Calculated properties

Ru2 Si1 Zn1 [Cmcm, No. 63] was studied in r²SCAN, where its modulus of the zinc nuclear quadrupole coupling e²Qq/h equals 3.30 MHz, its max. NQR freq. (Zn) equals 0.978 MHz, its electric field gradient V_zz at Si equals 1.95 ×10²¹ V/m² and its quadrupole asymmetry parameter for silicon equals 0.37.

Within r2SCAN+U, Cr1 Mo1 O6 Ti1 [P4₂nm, No. 102] is found to have a net magnetization of 0.49 T.